Relaxed structures from a DFT study of Cd on In's site at the In core of the 90° Shockley partial in InP (F-43m)

They can include metastable forms and reference structures, such as a clean host or a free molecule. Learned potentials proposed many of the starting structures, and made any amorphous part.

The defect in the dipole's cell (CdIn287P288, charge -1), relaxed in r2SCAN with forces of up to 0.11 eV/Å left:
576
Lattice="20.4103 -20.5032 0.021 22.9027 20.5032 -0.0398 0 0 16.707" pbc="T T T"
P 21.233 -17.524 0.024
In 23.623 -16.658 0.026
P 16.28 -14.1 0.02
P 23.514 -14.1 0.012
In 18.697 -13.248 0.017
P 11.415 -10.675 0.029
P 18.674 -10.685 0.009
In 8.969 -6.358 0.022
In 30.699 -6.426 0.006
P 37.69 -3.917 -0.004
P 8.893 -3.788 0.025
In 3.979 -2.983 0.022
In 1.147 0.426 0.03
P 36.88 2.931 0.003
In 39.289 3.839 -0.011
P 17.422 6.433 -0.012
P 24.593 6.419 -0.015
P 31.879 6.355 0.033
In 34.304 7.239 0
In 19.82 7.276 -0.017
In 27.019 7.264 -0.007
P 19.836 9.827 -0.007
P 27.056 9.829 -0.008
In 15.047 10.643 0.017
In 22.234 10.689 -0.014
In 29.477 10.689 0.008
P 22.188 13.245 -0.014
P 29.455 13.259 -0.009
In 17.391 14.044 -0.011
In 24.592 14.1 -0.016
P 24.473 16.657 -0.025
In 19.637 17.499 -0.023
P 3.578 -0.443 0.097
In 8.322 0.428 0.056
In 31.875 3.769 0.091
P 15.007 13.184 0.067
In 33.164 -3.052 0.232
P 33.914 -0.618 0.844
P 35.997 -0.596 1.802
In 11.572 0.659 1.94
In 12.667 -6.337 2.044
P 12.744 -3.754 1.964
P 30.021 -0.491 1.976
P 22.919 -0.433 2.045
In 25.366 0.442 1.978
P 25.695 2.989 2.049
In 9.058 7.305 2.034
P 17.628 -17.514 2.109
In 20.034 -16.656 2.111
P 19.915 -14.101 2.102
P 27.085 -14.053 2.073
In 15.025 -13.281 2.109
In 22.317 -13.245 2.098
P 15.035 -10.697 2.1
P 22.286 -10.688 2.088
P 29.45 -10.663 2.072
In 31.862 -9.88 2.077
In 10.21 -9.779 2.121
In 17.46 -9.838 2.099
In 24.682 -9.82 2.086
P 17.516 -7.269 2.097
P 24.718 -7.267 2.077
P 31.849 -7.349 2.076
P 10.225 -7.189 2.112
In 19.941 -6.413 2.086
In 27.118 -6.415 2.073
P 20.09 -3.852 2.084
P 27.219 -3.861 2.06
P 5.242 -3.813 2.12
In 36.521 -3.098 2.101
In 15.254 -2.963 2.057
In 22.516 -2.974 2.067
In 29.618 -3.027 2.068
In 7.662 -2.915 2.147
P 15.717 -0.448 2.09
In 4.836 0.435 2.146
In 18.151 0.407 2.072
In 40.863 0.438 2.068
P 4.407 2.976 2.087
P 18.456 2.965 2.056
P 11.384 3.15 2.061
In 35.548 3.699 2.094
In 20.864 3.843 2.061
In 28.16 3.815 2.057
In 6.76 3.908 2.051
In 13.801 3.954 2.084
P 35.506 6.307 2.075
P 20.989 6.402 2.073
P 28.237 6.387 2.074
P 13.825 6.484 2.082
In 30.674 7.231 2.124
In 16.239 7.268 2.081
In 23.395 7.273 2.074
P 16.243 9.809 2.101
P 23.434 9.834 2.077
P 30.7 9.817 2.096
In 18.635 10.669 2.083
In 25.847 10.694 2.079
P 18.586 13.218 2.086
P 25.819 13.258 2.076
In 20.973 14.087 2.075
In 28.235 14.125 2.083
P 20.846 16.64 2.063
In 23.231 17.508 2.059
P 22.868 20.055 2.063
In 34.231 -6.514 2.2
P 33.033 2.873 2.227
P 7.313 -0.364 2.256
P 34.17 -3.986 2.352
In 32.353 0.387 2.6
P 12.349 -0.486 4.034
In 28.823 0.423 4.019
In 37.136 0.411 4.005
P 30.642 -4.061 4.139
In 11.607 -2.972 4.121
In 26.087 -2.983 4.146
P 26.429 -0.438 4.114
P 39.622 -0.442 4.106
In 21.737 0.433 4.142
P 14.922 3.001 4.149
P 22.058 2.983 4.142
In 24.488 3.849 4.137
P 10.248 6.528 4.136
In 19.651 17.526 4.146
P 21.236 -17.525 4.196
In 23.629 -16.662 4.197
P 16.279 -14.111 4.191
P 23.509 -14.109 4.186
In 18.695 -13.257 4.188
In 25.898 -13.245 4.18
P 11.417 -10.689 4.201
P 18.678 -10.695 4.181
P 25.855 -10.696 4.173
In 28.248 -9.858 4.165
In 13.832 -9.789 4.182
In 21.089 -9.837 4.177
P 21.139 -7.279 4.168
P 28.249 -7.321 4.163
P 13.861 -7.201 4.164
In 30.663 -6.577 4.168
In 16.31 -6.384 4.181
In 23.543 -6.405 4.163
In 9.022 -6.265 4.207
P 23.68 -3.85 4.152
P 37.71 -3.893 4.199
P 16.423 -3.817 4.181
P 9.047 -3.653 4.218
In 3.948 -2.99 4.196
In 18.889 -2.979 4.164
P 3.575 -0.444 4.182
P 19.289 -0.437 4.184
In 1.158 0.427 4.168
In 14.735 0.451 4.223
P 29.351 2.945 4.168
P 36.859 2.962 4.169
P 7.865 3.113 4.171
In 17.325 3.845 4.155
In 39.287 3.828 4.151
In 10.225 4.005 4.196
P 31.874 6.347 4.233
P 17.404 6.398 4.169
P 24.605 6.413 4.154
In 34.307 7.221 4.168
In 12.652 7.317 4.171
In 19.803 7.257 4.162
In 27.029 7.272 4.157
P 12.642 9.848 4.166
P 19.827 9.81 4.168
P 27.074 9.843 4.163
In 15.055 10.631 4.197
In 22.224 10.68 4.165
In 29.498 10.72 4.177
P 15.028 13.163 4.243
P 22.178 13.236 4.164
P 29.503 13.304 4.167
In 17.395 14.061 4.179
In 24.58 14.093 4.161
P 24.45 16.648 4.152
In 31.857 3.76 4.311
In 32.937 -3.11 4.432
In 8.367 0.602 4.42
P 32.249 -0.633 5.068
In 10.827 0.607 5.752
P 30.173 -0.634 5.924
P 20.099 -3.855 6.238
P 27.187 -3.893 6.244
In 29.584 -3.122 6.215
In 22.522 -2.978 6.24
P 36.143 -0.484 6.157
P 22.917 -0.437 6.223
In 40.859 0.426 6.185
In 25.333 0.457 6.223
P 18.479 2.974 6.246
P 25.676 3.001 6.235
P 11.431 3.057 6.205
In 20.888 3.841 6.237
In 28.127 3.848 6.229
In 13.816 3.895 6.249
P 13.833 6.439 6.238
P 20.995 6.401 6.247
In 9.052 7.309 6.24
In 23.402 7.265 6.243
P 25.803 13.238 6.248
In 28.216 14.098 6.25
P 20.847 16.652 6.239
In 23.235 17.521 6.242
P 22.897 20.071 6.224
P 17.611 -17.523 6.283
In 20.022 -16.67 6.284
P 19.906 -14.111 6.279
P 27.078 -14.058 6.285
In 22.309 -13.255 6.276
In 15.068 -13.24 6.28
P 15.052 -10.669 6.266
P 22.278 -10.697 6.267
P 29.446 -10.657 6.261
In 31.854 -9.856 6.28
In 10.215 -9.784 6.289
In 17.477 -9.83 6.267
In 24.674 -9.829 6.258
P 17.53 -7.268 6.253
P 24.706 -7.277 6.254
P 31.846 -7.323 6.282
P 10.229 -7.193 6.29
In 34.24 -6.508 6.345
In 19.952 -6.413 6.253
In 27.107 -6.442 6.252
In 12.67 -6.327 6.278
P 5.203 -3.85 6.277
P 12.742 -3.738 6.293
In 36.507 -3.024 6.269
In 7.608 -2.93 6.289
In 15.247 -2.93 6.292
P 7.004 -0.435 6.337
In 4.631 0.424 6.319
In 18.116 0.429 6.294
P 4.376 2.981 6.278
In 35.635 3.828 6.285
In 6.738 3.897 6.285
P 28.227 6.412 6.253
P 35.553 6.395 6.261
In 16.235 7.26 6.263
In 30.664 7.255 6.3
P 16.243 9.804 6.284
P 23.432 9.825 6.251
P 30.697 9.833 6.271
In 18.637 10.661 6.257
In 25.844 10.677 6.251
P 18.594 13.209 6.259
In 20.975 14.097 6.251
P 34.188 -3.974 6.443
P 15.655 -0.388 6.415
P 33.213 2.932 6.404
In 33.812 0.436 6.796
P 10.553 -0.453 8.08
P 26.62 -0.43 8.236
In 29.119 0.429 8.153
In 37.355 0.386 8.217
In 28.268 -9.801 8.345
P 21.138 -7.271 8.346
P 28.296 -7.255 8.345
P 13.896 -7.243 8.34
In 16.336 -6.412 8.345
In 23.545 -6.4 8.343
P 16.485 -3.856 8.332
P 30.768 -3.867 8.34
P 37.692 -3.916 8.35
P 23.689 -3.84 8.33
In 18.93 -2.996 8.335
In 26.097 -2.956 8.325
In 11.269 -2.925 8.281
P 19.367 -0.462 8.316
P 39.763 -0.449 8.311
In 21.769 0.44 8.309
P 7.931 2.985 8.341
P 22.068 2.988 8.329
P 29.387 2.974 8.294
P 15.003 3.113 8.336
In 39.29 3.837 8.342
In 10.282 3.914 8.303
In 17.381 3.908 8.339
In 24.49 3.863 8.327
P 17.442 6.448 8.347
P 24.596 6.419 8.338
P 10.251 6.457 8.307
In 12.651 7.273 8.325
In 19.835 7.289 8.339
In 27.021 7.26 8.346
P 12.648 9.809 8.33
P 19.842 9.837 8.348
P 27.052 9.823 8.346
In 22.239 10.694 8.34
P 22.187 13.249 8.34
P 29.439 13.242 8.346
In 17.392 14.045 8.343
In 24.59 14.101 8.338
P 24.465 16.657 8.33
In 19.639 17.5 8.331
P 21.221 -17.526 8.379
In 23.609 -16.658 8.382
P 16.281 -14.103 8.374
P 23.509 -14.1 8.368
In 18.699 -13.254 8.37
In 25.886 -13.197 8.358
P 11.416 -10.677 8.383
P 18.677 -10.691 8.359
P 25.869 -10.65 8.351
In 13.841 -9.817 8.362
In 21.089 -9.832 8.355
In 8.949 -6.381 8.379
In 30.698 -6.42 8.359
P 8.852 -3.822 8.383
In 3.969 -2.985 8.378
In 1.139 0.424 8.386
In 8.17 0.41 8.425
P 36.88 2.93 8.357
In 31.876 3.768 8.444
P 31.879 6.354 8.386
In 34.304 7.237 8.353
In 15.045 10.643 8.371
In 29.472 10.677 8.362
P 15.007 13.185 8.42
P 3.566 -0.444 8.451
In 14.533 0.603 8.529
In 33.167 -3.05 8.587
P 33.918 -0.614 9.2
In 12.056 0.609 9.825
P 36 -0.598 10.156
P 12.757 -3.726 10.293
P 30.02 -0.487 10.332
In 25.392 0.444 10.326
P 27.082 -14.059 10.429
P 22.285 -10.687 10.444
P 29.446 -10.662 10.424
In 31.856 -9.873 10.428
In 17.464 -9.846 10.448
In 24.681 -9.817 10.442
P 17.523 -7.28 10.44
P 24.717 -7.264 10.433
P 31.847 -7.343 10.429
In 19.946 -6.418 10.436
In 27.116 -6.41 10.429
In 12.673 -6.31 10.393
P 20.101 -3.857 10.43
P 27.218 -3.856 10.415
In 22.524 -2.972 10.417
In 29.618 -3.023 10.423
In 15.285 -2.941 10.396
P 15.917 -0.453 10.404
P 22.951 -0.433 10.385
In 18.286 0.424 10.426
In 40.868 0.437 10.428
P 4.393 2.974 10.443
P 18.507 2.98 10.422
P 25.703 2.992 10.405
P 11.426 3.05 10.379
In 35.547 3.699 10.448
In 28.167 3.816 10.412
In 6.748 3.899 10.401
In 20.902 3.855 10.423
In 13.787 3.96 10.395
P 35.506 6.307 10.43
P 21.004 6.412 10.428
P 28.241 6.388 10.428
P 13.841 6.49 10.426
In 9.055 7.305 10.382
In 16.249 7.276 10.435
In 23.407 7.28 10.429
P 23.437 9.838 10.431
P 30.704 9.819 10.45
In 18.638 10.674 10.438
In 25.849 10.694 10.434
P 18.587 13.223 10.44
P 25.815 13.256 10.43
In 20.974 14.09 10.43
In 28.23 14.12 10.439
P 20.846 16.643 10.419
In 23.232 17.51 10.417
P 22.876 20.058 10.43
P 17.628 -17.516 10.465
In 20.033 -16.658 10.469
P 19.914 -14.102 10.459
In 15.025 -13.283 10.463
In 22.316 -13.245 10.456
P 15.036 -10.699 10.455
In 10.214 -9.774 10.475
P 10.234 -7.184 10.463
P 5.231 -3.821 10.474
In 36.523 -3.1 10.455
In 7.651 -2.926 10.51
In 4.8 0.431 10.519
In 30.678 7.233 10.478
P 16.247 9.816 10.454
In 34.231 -6.514 10.553
P 7.255 -0.385 10.648
P 33.032 2.872 10.581
P 34.171 -3.986 10.706
In 32.356 0.385 10.959
P 12.342 -0.419 12.205
In 11.648 -2.885 12.449
In 28.825 0.423 12.381
In 37.134 0.412 12.361
P 16.278 -14.111 12.546
P 23.51 -14.109 12.544
In 18.694 -13.256 12.544
In 25.899 -13.246 12.533
P 18.677 -10.694 12.536
P 25.855 -10.696 12.527
In 28.248 -9.857 12.518
In 13.831 -9.783 12.533
In 21.088 -9.835 12.532
P 21.137 -7.276 12.524
P 28.248 -7.32 12.517
P 13.861 -7.195 12.511
In 30.662 -6.575 12.523
In 16.316 -6.398 12.52
In 23.541 -6.401 12.519
P 30.641 -4.058 12.494
P 16.442 -3.84 12.51
P 23.679 -3.846 12.509
In 18.902 -2.986 12.511
In 26.086 -2.979 12.502
P 19.396 -0.457 12.528
P 26.429 -0.434 12.476
P 39.619 -0.441 12.461
In 1.166 0.427 12.542
In 14.745 0.403 12.47
In 21.812 0.436 12.5
P 29.352 2.946 12.525
P 14.925 2.977 12.457
P 22.077 2.989 12.51
P 36.859 2.963 12.523
P 7.88 3.098 12.508
In 17.316 3.836 12.501
In 39.287 3.828 12.507
In 24.501 3.855 12.498
In 10.25 3.976 12.454
P 17.409 6.393 12.52
P 24.613 6.418 12.51
P 10.253 6.508 12.469
In 34.307 7.223 12.522
In 12.649 7.323 12.502
In 19.806 7.257 12.514
In 27.036 7.277 12.512
P 19.829 9.811 12.521
P 27.08 9.848 12.517
P 12.641 9.853 12.512
In 15.055 10.633 12.549
In 22.226 10.681 12.52
In 29.503 10.727 12.529
P 22.179 13.237 12.518
P 29.513 13.311 12.518
In 17.395 14.062 12.534
In 24.582 14.093 12.516
P 24.452 16.649 12.509
In 19.651 17.527 12.502
P 21.238 -17.525 12.556
In 23.631 -16.663 12.557
P 11.418 -10.687 12.555
In 9.034 -6.25 12.553
P 37.71 -3.892 12.555
P 9.078 -3.64 12.56
In 3.951 -2.992 12.553
P 3.585 -0.444 12.577
P 31.874 6.348 12.588
P 15.028 13.165 12.596
In 31.858 3.761 12.666
In 32.937 -3.107 12.785
In 8.373 0.586 12.772
P 32.247 -0.632 13.427
In 10.897 0.66 13.978
P 30.171 -0.635 14.287
P 36.138 -0.484 14.511
In 40.855 0.427 14.541
P 11.427 3.097 14.522
In 13.811 3.912 14.524
P 17.612 -17.521 14.638
In 20.024 -16.668 14.641
P 19.906 -14.109 14.635
P 27.088 -14.062 14.635
In 22.309 -13.253 14.631
In 15.067 -13.237 14.633
P 15.051 -10.665 14.618
P 22.277 -10.695 14.623
P 29.451 -10.665 14.609
In 31.856 -9.859 14.631
In 10.217 -9.777 14.642
In 17.476 -9.825 14.622
In 24.673 -9.827 14.612
P 17.525 -7.264 14.609
P 24.704 -7.276 14.609
P 31.846 -7.326 14.635
P 10.235 -7.185 14.638
In 19.948 -6.411 14.61
In 27.106 -6.442 14.607
In 12.672 -6.31 14.621
P 20.096 -3.854 14.599
P 27.185 -3.893 14.6
P 5.22 -3.845 14.631
P 12.75 -3.721 14.627
In 29.582 -3.123 14.57
In 15.267 -2.966 14.62
In 22.52 -2.976 14.599
In 36.504 -3.024 14.624
In 7.633 -2.944 14.626
P 15.741 -0.458 14.604
P 22.925 -0.437 14.609
In 18.171 0.405 14.584
In 25.338 0.458 14.594
P 4.398 2.981 14.632
P 18.459 2.964 14.601
P 25.68 3.003 14.598
In 20.869 3.838 14.593
In 35.634 3.83 14.639
In 6.761 3.895 14.621
In 28.129 3.852 14.588
P 20.992 6.398 14.601
P 28.229 6.415 14.609
P 35.553 6.397 14.615
P 13.833 6.455 14.57
In 9.064 7.298 14.573
In 16.235 7.265 14.605
In 23.4 7.265 14.597
P 16.245 9.808 14.635
P 23.433 9.825 14.605
P 30.7 9.838 14.625
In 18.638 10.662 14.609
In 25.846 10.68 14.604
P 18.595 13.209 14.613
P 25.81 13.242 14.601
In 20.976 14.097 14.606
In 28.225 14.102 14.6
P 20.848 16.652 14.594
In 23.235 17.521 14.598
P 22.891 20.07 14.586
In 34.24 -6.508 14.699
P 7.075 -0.44 14.736
In 4.684 0.428 14.698
In 30.665 7.259 14.655
P 34.186 -3.975 14.796
P 33.213 2.934 14.759
In 33.808 0.438 15.153
P 10.852 -0.357 16.47
In 29.112 0.429 16.511
In 11.323 -2.907 16.648
P 26.615 -0.433 16.605
In 37.35 0.387 16.57
In 10.274 3.939 16.611
In 25.892 -13.198 16.705
P 25.872 -10.652 16.701
In 13.84 -9.813 16.713
In 21.086 -9.829 16.71
In 28.273 -9.809 16.694
P 21.134 -7.269 16.703
P 28.297 -7.262 16.697
P 13.891 -7.239 16.688
In 16.332 -6.409 16.704
In 23.542 -6.401 16.699
P 16.474 -3.851 16.698
P 30.767 -3.873 16.693
P 23.685 -3.842 16.689
In 18.92 -2.993 16.693
In 26.093 -2.958 16.682
P 19.317 -0.453 16.69
P 39.756 -0.45 16.663
In 21.732 0.436 16.679
Cd 15.004 0.675 16.684
P 7.944 2.987 16.693
P 22.052 2.984 16.683
P 29.387 2.973 16.651
P 14.895 3.15 16.671
In 17.314 3.891 16.681
In 24.477 3.862 16.682
P 10.258 6.472 16.66
In 12.663 7.27 16.669
P 12.651 9.805 16.683
